First-principles data

Mn2FeCoN4 (I-4), magnesium incorporated on the manganese sublattice (site 1 of 2), 1 in 8; HISS; electronic DOS in a window of about ±0.4 eV centered on the Fermi energy: 0.269 states/eV per atom
AgLiCdSiSe4 (I-4); PET-OMAD-S+D3(BJ) (machine-learned potential); Voigt–Reuss–Hill shear modulus: 13.86 GPa; VRH Young's modulus: 38.03 GPa; elastic stiffness c11: 64.68 GPa; elastic stiffness c12: 47.16 GPa; elastic stiffness c13: 40.83 GPa; elastic stiffness c33: 60.44 GPa
TiNb2Ni3Cu3Al3 (Imm2); PBEsol; volume: 13.2 Å³ per atom
Cs3PSeS2 (Cm); PBEsol; energy of mixing ΔE_mix (reference states: Cs3PS3 and Cs3PSe3, both in space group R3m): 1.790 meV/atom
MgScZr (P4/nmm), neutral scandium on the zirconium site, 24-atom cell; r2SCAN; electronic DOS in a window of about ±0.4 eV centered on the Fermi energy: 0.916 states/eV per atom
Ta2SnO6(110) slab (C2/m), 7.1 Å film; HSE06 (remark: doubtful: the cells may differ in a second way, such as a distortion that only some of them made, so their differences needn't come from the stated change); specific surface energy: 0.49 J/m2
SbTeBr (C2/m), neutral bromine vacancy, 36-atom cell, from the pure elements; PET-MAD-S 1.6+D3(BJ) (machine-learned potential); E_form: 2.05 eV
PdAu9Ag2 (P4/mmm), neutral silver vacancy, 24-atom cell, from the pure elements; PET-OMat-S (machine-learned potential); E_form: 0.62 eV